{"formula": "BrF2Rb", "sg": "R-3m", "xc": "r²SCAN", "formation energy [eV atom⁻¹]": -1.92}
{"formula": "As2CsNaPt", "sg": "Cmcm", "xc": "AM05", "remark": "doubtful: it includes the strain energy of another functional's geometry", "formation energy [eV atom⁻¹]": -0.48}
{"formula": "Sc2S3 (scandium sesquisulfide)", "sg": "C2/c", "lab value": "Sc2S3 (Fddd): formation enthalpy = -1171.5 kJ/mol (298 K)", "xc": "SevenNet-0 (machine-learned potential)", "formation energy [eV atom⁻¹]": -1.91}
{"formula": "Mo2Ta3W3", "sg": "Immm", "xc": "GGA-PBEsol", "formation energy [eV atom⁻¹]": -0.12}
{"formula": "AgInTiS3", "sg": "Cmcm", "xc": "mBEEF", "remark": "doubtful: it includes the strain energy of another functional's geometry", "formation energy [eV atom⁻¹]": -0.84}
{"formula": "TaMoS2Se2", "sg": "P2/m", "xc": "HSE06+D3(BJ)", "remark": "doubtful: it includes the strain energy of another functional's geometry", "formation energy [eV atom⁻¹]": -0.96}
{"formula": "AsO6PSc2", "sg": "R3m", "xc": "HSE", "formation energy [eV atom⁻¹]": -2.61}
{"formula": "SrIrIn4", "sg": "Pmma", "xc": "PET-MAD-S 1.6 (machine-learned potential)", "formation energy [eV atom⁻¹]": -0.49}
{"formula": "BeGe2N4Zn", "sg": "Ama2", "xc": "SevenNet-0 (machine-learned potential)", "formation energy [eV atom⁻¹]": -0.38}
{"formula": "NbRh2Al", "sg": "P4/mmm", "xc": "TM", "remark": "doubtful: it includes the strain energy of another functional's geometry", "formation energy [eV atom⁻¹]": -0.78}
{"formula": "CsRbPtC2", "sg": "P3m1", "xc": "GGA-PBEsol", "formation energy [eV atom⁻¹]": -0.03}
{"formula": "AlNbO4 (aluminium niobate)", "sg": "C2/c", "xc": "r²SCAN", "formation energy [eV atom⁻¹]": -3.03}
{"formula": "Co5Pt4", "sg": "I4/mmm", "xc": "r²SCAN", "formation energy [eV atom⁻¹]": -0.13}
{"formula": "rock salt plutonium bismuthide", "lab value": "formation enthalpy = -117 kJ/mol (298 K)", "xc": "BEEF-vdW", "remark": "not the ground state; doubtful: it includes the strain energy of another functional's geometry", "formation energy [eV atom⁻¹]": -0.44}
{"formula": "ordered Fe3Ga0.5Al0.5", "sg": "P4/mmm", "xc": "HSE", "remark": "doubtful: it relaxed to a cell whose proportions differ from the given one's by over 8%", "formation energy [eV atom⁻¹]": -0.15}
{"formula": "NiRuSi3W", "sg": "R3m", "xc": "GGA-PBEsol", "formation energy [eV atom⁻¹]": -0.22}
{"formula": "Ag2Se (silver(I) selenide)", "sg": "Pnma", "lab value": "Ag2Se (P212121): formation enthalpy = -38 kJ/mol (298 K)", "xc": "r²SCAN+D3(BJ)-ATM", "formation energy [eV atom⁻¹]": -0.12}
{"formula": "Ag2SiTe3", "sg": "P2_1/c", "xc": "WC", "remark": "doubtful: it includes the strain energy of another functional's geometry", "formation energy [eV atom⁻¹]": -0.02}
{"formula": "Ru5Ni", "sg": "R32", "xc": "PET-OMat-S (machine-learned potential)", "formation energy [eV atom⁻¹]": 0.06}
{"formula": "AgAuTa", "sg": "P4/nmm", "xc": "r²SCAN", "formation energy [eV atom⁻¹]": -0.09}
{"formula": "CuCd2AlSe4", "sg": "I-4", "xc": "HSE", "formation energy [eV atom⁻¹]": -0.78}
{"formula": "HfNbS8Zr2", "sg": "C2/m", "xc": "MS1", "remark": "doubtful: it includes the strain energy of another functional's geometry", "formation energy [eV atom⁻¹]": -1.44}
{"formula": "CoGaZr2", "sg": "P2_1/m", "xc": "GGA-PBEsol", "formation energy [eV atom⁻¹]": -0.49}
{"formula": "NTi3", "sg": "R-3c", "xc": "HSE", "remark": "doubtful: it includes the strain energy of another functional's geometry", "formation energy [eV atom⁻¹]": -1.06}
{"formula": "Co3Ru2", "sg": "Immm", "xc": "r²SCAN", "formation energy [eV atom⁻¹]": 0.14}
{"formula": "Ni3V", "sg": "Pmmn", "xc": "SOGGA", "formation energy [eV atom⁻¹]": -0.27}
{"formula": "FeMn4Ni4Pt", "sg": "P4/m", "xc": "HSE", "remark": "doubtful: it includes the strain energy of another functional's geometry", "formation energy [eV atom⁻¹]": -0.36}
{"formula": "Hf2S4Se2Ta", "sg": "Cm", "xc": "r²SCAN+D3(BJ)", "formation energy [eV atom⁻¹]": -1.38}
{"formula": "Ag3Cl4Li", "sg": "I-42m", "xc": "r²SCAN", "formation energy [eV atom⁻¹]": -0.96}
{"formula": "Cu2NiO3", "sg": "Pmmn", "xc": "GGA-PBEsol", "remark": "not the ground state; doubtful", "formation energy [eV atom⁻¹]": -0.56}
{"formula": "In2OSc6", "sg": "Fm-3m", "xc": "r²SCAN+D3(BJ)", "formation energy [eV atom⁻¹]": -1.08}
{"formula": "Rh2Ti", "sg": "Pnma", "xc": "r²SCAN", "formation energy [eV atom⁻¹]": -0.79}